{"compound": "an As dangling bond (backed by two Ga and one As) near the interface of Al2O3 on As-terminated GaAs(001)", "system": "1.2 Å into the GaAs from interface 1, the upper As-terminated (001) face of GaAs against Al2O3, total charge 0, reaction: As-H → bare As + H in a nearby bond", "method": "r²SCAN + transition-state theory with a kT/h prefactor", "remark": "one path at one site in one model; the products have a lower arrangement; not checked against measurements", "log10 of the ZPE-corrected reverse rate constant in s⁻¹ at 125 °C": 5.7, "log10 of the ZPE-corrected reverse rate constant in s⁻¹ at 400 °C": 8.8}
{"compound": "C54-TiSi2(001), restructured from the clean surface, after adsorbing 5.1 S per nm²", "system": "reaction S(g) → S(surface), 1.57 nm² cell", "method": "rev-vdW-DF2//r²SCAN+rVV10", "remark": "not checked against measurements; a rebuilt layer, which a real surface needn't reach", "mean reaction energy between zero coverage and this coverage [eV]": -5.19}
{"compound": "glassy InGaZnO4", "system": "Zn atom (neighbours O at 1.94, 2.01 and 2.03 Å; H at 1.77 Å; nearest metal Zn at 3.10 Å; 1.77 Å from the defect) at an O vacancy holding one H (charge 0; as H on metal; the missing O was bonded to 1 Ga and 3 Zn; nearest metals Zn at 1.7 Å, Zn at 1.9 Å, Ga at 2.1 Å, Zn at 2.2 Å and In at 3.4 Å)", "method": "HSE06 on r²SCAN geometries", "remark": "not checked against measurements; a learned potential made the glass; it may ionize in a larger cell; the isotropic part lacks core polarization; this form is never the stable one in HSE06", "contact hyperfine coupling to the Zn-67 nucleus [MHz]": 24.3, "smallest-magnitude principal value of the ⁶⁷Zn hyperfine tensor [MHz]": 21.2, "intermediate-magnitude principal component of the zinc-67 hyperfine interaction [MHz]": 22.2, "principal ⁶⁷Zn hyperfine coupling constant of largest magnitude [MHz]": 29.5}
{"compound": "monoclinic HfO2", "space_group": "P21/c", "system": "Ba on Hf's site next to Sn on Hf's site, charge -1, spin 1/2, about C1 symmetry", "method": "DFT-HSE06", "total spin population on the Ba atoms [electrons]": 0.02, "total spin population on the Hf atoms [electrons]": -0.02, "total spin population on the O atoms [electrons]": 1.01, "total spin population on the Sn atoms [electrons]": 0.00}